Calculated properties

We ran r2SCAN+D4 with independent particles and HSE06's gap on ThTe2BrCl [P-1] and found that its spread of the absorption onset energy E_onset between polarisations is 0.99 eV.
When ScTaC2 (scandium tantalum carbide) [R-3m] is calculated with DFT-r2SCAN, the r2SCAN resistivity of a square wire of width 8 nm at 300 K is 50.3 μΩ·cm.
We ran r2SCAN+rVV10 on Ca2TaNbN4 (calcium tantalum niobium nitride) [R-3m] and found that its net magnetic moment μ is 0.0 μB/atom.
We ran r2SCAN+rVV10 on In2Te2Se [Cc] and found that its conduction-band density of states effective mass is 0.15 m_e, its electron effective mass in the lightest direction is 0.15 m_e, its m*e along the heaviest axis is 0.17 m_e, its energy separation to the next conduction band at the CBM is 0.19 eV, its m*_DOS,h is 1.23 m_e and its effective hole mass mh* along the direction of smallest mass is 0.42 m_e.
When orthorhombic WP2 is calculated with DFT-r2SCAN, the net magnetic moment μ is 0.0 μB/atom.
When Ni4Be3Si3 (nickel beryllium silicide) [Pm] is calculated with DFT-PBEsol, the E_form is -0.5 eV atom⁻¹.
We ran DFT-r2SCAN on Ba2CaNb3O9 (barium calcium niobium oxide) [P-3m1] and found that its lowest of the three principal plasma energies is 4.36 eV, its solar absorptance of a flat surface is 39 %, its Q_LSP (−ε′/ε″) at 633 nm is 2.68, its spectral reflectance at 633 nm is 70 %, its visible light transmittance of a film 10 nm thick is 91 % and its reflectance contrast between polarisations at 633 nm is 3 points.
We ran r2SCAN+rVV10, averaged at 300 K on MgMnCl6 (magnesium manganese chloride) [R3] and found that its ⟨mh*⟩ is 4.78 m_e.
We ran phonons alone in r2SCAN, at 300 K on Be2ZnP2 (beryllium zinc phosphide) [P-3m1] and found that its r2SCAN electron mean free path at 300 K is 8.1 nm.
When KLiZn2As2 (potassium lithium zinc arsenide) [P-3m1] is calculated with DFT-r2SCAN, the E_form is -0.6 eV atom⁻¹.
We ran isotropic Eliashberg theory in PBEsol on CsCl-type BePd and found that its superconducting Tc within the isotropic approximation to Eliashberg theory is 0.7 K.
When CdRb2SiTe4 [C2] is calculated with r2SCAN+rVV10, the net magnetic moment μ is 0.0 μB/atom.